HfMoSi (Pnma), (010) surface, 6.9 Å film / GGA-PBEsol / mean NN distance: 2.557 Å / extent of the slab's atomic coordinates along the surface normal: 5.468 Å / shortest nearest-neighbor distance: 2.485 Å